Simulation summary

Within r2SCAN, Ir$_{4}$Cu$_{2}$Ga$_{9}$ intermetallic (R3, rhombohedral) is found to have a mean atomic volume of 15.6 Å^3/atom.
Hf$_{3}$ZrSi$_{2}$ (hafnium zirconium silicide) (Fmm2, orthorhombic) was studied in r2SCAN, where its rigidity modulus equals 106 GPa and its E equals 255 GPa.
AlMg$_{2}$CaSrLiN$_{4}$ (P2$_{1}$/m, monoclinic) was studied in an estimate of Ce³⁺'s light (r2SCAN+U ΔSCF and a learned potential's force constants), where its estimated Stokes shift of the Ce³⁺ emission equals 0.20 eV and its est. emission FWHM per band (Ce³⁺ doublet, 300 K) equals 189 meV.
copper metaborate CuB2O4 was studied in r2SCAN+U, where its bulk modulus B equals 190 GPa.
Within r2SCAN, the (210) surface of NbFe2 (Fd-3m) is found to have a vacuum work function of 3.93 eV.
The (0001) surface plane of Cs$_{2}$Zn$_{13}$Al$_{2}$ intermetallic (P321, trigonal) was studied in r2SCAN+rVV10, where its vacuum work function equals 2.46 eV.
lithium metazirconate (Cmcm, orthorhombic) was studied in r2SCAN, where its E$_{form}$ equals -2.93 eV/atom. Measurements on Li2ZrO3 (C2/c) find a formation enthalpy of -1760.2 kJ/mol (298.15 K).
lutetium(III) sulfide (Fddd, orthorhombic) was studied in r2SCAN, where its calculated density equals 6.16 g/cm^3, its E$_{compound}$ − E$_{competing}$ phases equals -65 meV atom⁻¹ and its energy of cohesion equals 5.83 eV/atom. Experiment gives Lu2S3 (rhombohedral, R-3c) a density of 6.26 g/cm³ (298 K).
Sc$_{2}$FeCo$_{3}$ intermetallic (R-3m, rhombohedral) was studied in r2SCAN, where its net spin moment equals 0.84 μ_B/atom.
zinc difluoride (I-42d, tetragonal) was studied in r2SCAN, where its calculated density equals 2.44 g/cm^3 and its energy of cohesion equals 3.47 eV/atom. Experimentally, ZnF2 (P42/mnm) has a cohesive energy of 244.8 kcal/mol (298 K, atomization enthalpy). Experimentally, ZnF2 (tetragonal, P42/mnm) has a density of 4.9 g/cm³.
Within r2SCAN, Fe$_{3}$MnSiSe$_{2}$Cl$_{2}$ (P3m1, trigonal) (remark: the magnetic order is undecided) is found to have a highest magnetic moment on any atom of 4.51 μ_B, a spontaneous magnetization of 0.76 T, a modulus of the electron spin polarization P(E$_{F}$) of 48 % and a magnetic energy difference ΔE = E$_{other}$ − E$_{FM}$ (lowest-energy other order) of 0.0 meV per magnetic atom.
The (011) surface plane of Ta$_{4}$IrRhIn$_{2}$Bi$_{8}$O$_{28}$ (P1, triclinic) was studied in r2SCAN (remark: may be polar), where its E$_{surf}$ equals 1.00 J m-2.
Ga$_{2}$InSb$_{2}$As (Cmc2$_{1}$, orthorhombic) was studied in the study of doping limits (r2SCAN+rVV10, against HSE06's band edges), where its VBM-referenced Fermi energy at the hole-doping limit equals -0.91 eV and its n-type dopability limit below the conduction-band minimum (CBM) equals -0.33 eV.
The (110) surface plane of B20 rhodium silicide was studied in r2SCAN, where its vacuum work function equals 5.07 eV.
Within r2SCAN+U, FeKSiO$_{4}$ (Cc, monoclinic) is found to have a mean atomic volume of 15.2 Å^3/atom.
Within r2SCAN, against HSE06's band edges, a copper interstitial in monoclinic lanthanum oxyorthosilicate is found to have a donor transition level below the conduction band minimum of 1.69 eV, a depth of the defect's deepest level from the nearer band edge of 1.69 eV and an E$_{A}$ − E$_{V}$ of 4.55 eV.
LiCu$_{3}$N (lithium copper nitride) (Pm-3m, cubic) was studied in r2SCAN, where its rigidity modulus equals 50 GPa and its E equals 132 GPa.
Within r2SCAN, Ti5C4N (I4/m) is found to have a mean atomic volume of 10.0 Å^3/atom.
Within r2SCAN+rVV10, the (01-18) surface plane of Pb$_{3}$Te$_{4}$ (lead telluride) (R-3m, rhombohedral) (remark: perhaps lowered by a distortion) is found to have an E$_{surf}$ of 0.32 J m-2.
Within r2SCAN, the (111) surface plane of MnGaGe (manganese gallium germanide) (P4/nmm, tetragonal) is found to have an E$_{surf}$ of 0.93 J m-2.
BaLa9As8SeS (Pmmm) was studied in r2SCAN+rVV10, where its bulk modulus B equals 69 GPa.
Within r2SCAN+rVV10, Mo$_{35}$KSb$_{14}$P$_{28}$ (P-6, hexagonal) is found to have a net spin moment of 0.00 μ_B/atom.
ZnSnN2 (Pmc21) was studied in the study of doping limits (r2SCAN, against HSE06's band edges), where its n-type dopability limit below the conduction-band minimum (CBM) equals -1.00 eV and its VBM-referenced Fermi energy at the hole-doping limit equals 0.88 eV.
Ra$_{4}$P$_{2}$S (I-42d, tetragonal) was studied in r2SCAN+rVV10, where its E$_{form}$ equals -1.46 eV/atom.